At the rev-vdW-DF2 level, the band of the C-C stretch of CH bonded to two C and Hf (mixed with the bend of CH bonded to two C and Hf; the higher in wavenumber of 2 such; 4 modes per cell) at the reacting site after the step O-Hf(C5H5)2Cl* + H2O → O-Hf(C5H5)2(OH)* + HCl (earlier: HfCp2Cl2 binds at O-H and loses Cl as HCl) on Q³ α-cristobalite SiO<sub>2</sub>(101) surface (4.9 SiOH nm⁻²) (1.6 nm² cell) (remark: not checked against measurements; the product may have lower forms) shows a surface-normal component of the infrared intensity per cell of 0.7 km/mol.

According to rev-vdW-DF2, the band of the antisymmetric deformation of CH3 bonded to C (4 modes per cell) at the reacting site after the step ZnEt* → Zn* + Et* (earlier: ZnEt2 dissociates at its bond to Et) on bare Ru(0001) surface (1.0 nm² cell) (remark: not checked against measurements; the product may have lower forms) has a surface-normal component of the infrared intensity per cell of 3.5 km/mol.

According to DFT (PBEsol), the band of the rock of NH2 bonded to Hf (one mode per cell) at the reacting site after the step N-Hf(NH2)(NEtMe)2* + NH3 → N-Hf(NH2)2(NEtMe)* + HNEtMe (earlier: Hf(NEtMe)4 binds at N-H and loses NEtMe as HNEtMe, then NH3 replaces the grafted group's NEtMe with NH2, releasing HNEtMe) on β-Si<sub>3</sub>N<sub>4</sub>(0001) surface terminated with 6.0 NH<sub>2</sub> and 6.0 NH per nm² (1.5 nm² cell) (remark: not checked against measurements; the product may have lower forms; less sure, as it couples to atoms that were held; rough, from few k-points) has a total in-plane IR intensity per cell (both components added) of 8.6 km/mol.

According to DFT (PBEsol), the band of the symmetric C-H stretch of CH3 bonded to Si (the higher in wavenumber of 2 such; 2 modes per cell) at the reacting site after the step SiMe3Cl → SiMe3* + Cl* on bare monoclinic HfO2(-111) (1.3 nm² cell) (remark: not checked against measurements; the product may have lower forms; rough, from few k-points) has a total in-plane IR intensity per cell (both components added) of 18 km/mol.

According to r2SCAN+rVV10, the band of the antisymmetric Ge-H stretch of GeH2 bonded to two Ge (mixed with the Ge-H stretch of GeH2 bonded to Ge; one mode per cell) at the reacting site after the step Ge2H6(g) → Ge2H5* + H* (at the two atoms of one dimer (bare Ge and bare Ge)) on silicon (001) (clean, 2x1 reconstruction) (2.4 nm² cell) (remark: not checked against measurements; the product may have lower forms) has a surface-normal component of the infrared intensity per cell of 0.5 km/mol.

At the DFT (PBEsol) level, the band of the Al-O stretch of OH bonded to two Al (the higher in wavenumber of 2 such; one mode per cell) at the reacting site after the step O-SiMe3* + TiCl4 → O-TiCl3* + SiMe3Cl (earlier: SiMe3(NMe2) binds at O-H and loses NMe2 as HNMe2) on surface-hydroxylated α-Al<sub>2</sub>O<sub>3</sub>(0001) with bridge-bonded OH at an areal density of 15.3 nm⁻² (1.4 nm² cell) (remark: not checked against measurements; the product may have lower forms; less sure, as it couples to atoms that were held; rough, from few k-points) shows a total in-plane IR intensity per cell (both components added) of 100 km/mol.

At the rev-vdW-DF2 level, the band of the bend of OH bonded to Ga and In (the highest in wavenumber of 3 such; 2 modes per cell) at the reacting site after the step O-H* + MoO2Cl2 → O-MoO2Cl* + HCl on amorphous InGaZnO<sub>4</sub> slab bearing 6.9 OH per square nanometer of surface (1.2 nm² cell) (remark: not checked against measurements; one small patch, and a learned potential made the glass; the product may have lower forms) shows a surface-normal component of the infrared intensity per cell of 4.2 km/mol.

According to rev-vdW-DF2, the band of the symmetric C-H stretch of CH3 bonded to Ir (one mode per cell) at the reacting site after the step SiMe3* → SiMe2* + Me* (earlier: SiMe3(NMe2) dissociates at its bond to NMe2) on bare Ir(111) (1.0 nm² cell) (remark: not checked against measurements; the product may have lower forms) has a surface-normal component of the infrared intensity per cell of 3.9 km/mol.